We ran TASK on an O vacancy near the interface of HfO2/SiO2 on Si(001) (model 2) (2.4 Å into the amorphous SiO2 from interface 3, the second interface of SiO2 with HfO2, at a site bonded to 2 Si) (remark: one site in one model; one charge is only metastable; the same calculation in HSE06 missed its lab check) and found that its transition level above valence band of Si (+2/0) is -1.03 eV.